DFT results

r²SCAN+rVV10 gives fluorite-type CoSi2 (Fm-3m) a D(E) averaged from about 0.2 eV below to about 0.2 eV above EF of 0.318 states/eV per atom and an average electron speed at the Fermi level of 7.987 10⁵ m/s.
PBEsol predicts that MnCo (P-6m2) has a D(E) averaged from about 0.2 eV below to about 0.2 eV above EF of 1.299 states/eV per atom and an average electron speed at the Fermi level of 3.180 10⁵ m/s.
LDA+SOC predicts that PdTe2 (P-3m1) has a D(E) averaged from about 0.2 eV below to about 0.2 eV above EF of 0.500 states/eV per atom.
LAK gives Zn3As2 (Pn-3m) (remark: doubtful: the cell may not be fully relaxed) a D(E) averaged from about 0.2 eV below to about 0.2 eV above EF of 0.114 states/eV per atom.
LAK predicts that WN (P-6m2) (on the lattice of TaN) has a D(E) averaged from about 0.2 eV below to about 0.2 eV above EF of 0.541 states/eV per atom and an average electron speed at the Fermi level of 6.663 10⁵ m/s.
PBE predicts that SiPb (I-4m2) has a D(E) averaged from about 0.2 eV below to about 0.2 eV above EF of 0.494 states/eV per atom.
PBEsol predicts that RhRu2 (C2/c) (+2.4% uniaxial strain along [001], other dimensions held) has a D(E) averaged from about 0.2 eV below to about 0.2 eV above EF of 0.907 states/eV per atom.
PBE gives Fe4Mn (I4/mmm) (+2% biaxial strain in the (001) plane) (remark: doubtful) a D(E) averaged from about 0.2 eV below to about 0.2 eV above EF of 1.026 states/eV per atom, a degree of spin polarisation around EF of 4.12 %, a largest atomic spin magnetic moment of 2.420 μ_B, a strain-induced change in total energy of 8.766 meV/atom and an average in-plane stress (tensile positive) of 5.361 GPa.
PBEsol predicts that MoNbS2Se2 (P3m1) (+1.6% biaxial strain in the (0001) plane, other dimensions held) has a D(E) averaged from about 0.2 eV below to about 0.2 eV above EF of 0.483 states/eV per atom.
LDA predicts that CrMoN2 (P-3m1) (remark: doubtful) has a D(E) averaged from about 0.2 eV below to about 0.2 eV above EF of 0.638 states/eV per atom and an average electron speed at the Fermi level of 4.580 10⁵ m/s.
PBE gives PtNiGe2 (Pmc21) (-0.8% biaxial strain in the (001) plane) a D(E) averaged from about 0.2 eV below to about 0.2 eV above EF of 0.290 states/eV per atom, a strain-induced change in total energy of 1.164 meV/atom and an average in-plane stress (tensile positive) of -1.356 GPa.
PBE gives BiTiO3 (Pm-3m) (at 4 GPa) a D(E) averaged from about 0.2 eV below to about 0.2 eV above EF of 0.469 states/eV per atom.
AM05 predicts that PdFe (R-3m) has a D(E) averaged from about 0.2 eV below to about 0.2 eV above EF of 0.936 states/eV per atom, an average electron speed at the Fermi level of 3.608 10⁵ m/s, a degree of spin polarisation around EF of -69.41 % and a largest atomic spin magnetic moment of 2.897 μ_B. In the lab, PdFe (CuAuI type, P4/mmm) shows an ordered moment of 2.85 μB (for Fe).
LDA predicts that InNaB2C2 (P-3m1) has a D(E) averaged from about 0.2 eV below to about 0.2 eV above EF of 0.242 states/eV per atom.
optB86b-vdW predicts that ordered TiS1.5Se0.5 (Cm) (remark: doubtful) has a D(E) averaged from about 0.2 eV below to about 0.2 eV above EF of 0.312 states/eV per atom.
revPBE+D3(BJ) gives AuBiS2 (Amm2) a D(E) averaged from about 0.2 eV below to about 0.2 eV above EF of 0.207 states/eV per atom and an average electron speed at the Fermi level of 8.054 10⁵ m/s.
PBE gives Hf5CN4 (R-3m) (+3% biaxial strain in the (0001) plane, other dimensions held) a D(E) averaged from about 0.2 eV below to about 0.2 eV above EF of 0.311 states/eV per atom, a strain-induced change in total energy of 38.23 meV/atom and an average in-plane stress (tensile positive) of 16.23 GPa.
PBE predicts that RuB4 (Pnnm) (at 6 GPa) has a D(E) averaged from about 0.2 eV below to about 0.2 eV above EF of 0.246 states/eV per atom.
revTPSS predicts that NiAs-type MoN (+4.5% uniaxial strain along [11-20], other dimensions held) has a D(E) averaged from about 0.2 eV below to about 0.2 eV above EF of 0.491 states/eV per atom and an average electron speed at the Fermi level of 6.606 10⁵ m/s.
PBE gives Nb4MoC2N3 (R-3m) (at 5 GPa) (remark: doubtful: the k-mesh, or the interpolation on it, may be too coarse) a D(E) averaged from about 0.2 eV below to about 0.2 eV above EF of 0.495 states/eV per atom.
PBE gives NiHfSi2 (P4/mmm) a D(E) averaged from about 0.2 eV below to about 0.2 eV above EF of 0.455 states/eV per atom and an average electron speed at the Fermi level of 5.180 10⁵ m/s.
LAK predicts that beta-ZnNi (Pm-3m) has a D(E) averaged from about 0.2 eV below to about 0.2 eV above EF of 0.587 states/eV per atom and an E − E(P4/mmm) of 12.96 meV/atom.
PBEsol gives InBi (F-43m) (+1% biaxial strain in the (110) plane) (remark: doubtful) a D(E) averaged from about 0.2 eV below to about 0.2 eV above EF of 0.095 states/eV per atom and a strain-induced change in total energy of 0.961 meV/atom.
revPBE gives TaZr2TiSi4 (Pmm2) a D(E) averaged from about 0.2 eV below to about 0.2 eV above EF of 0.434 states/eV per atom.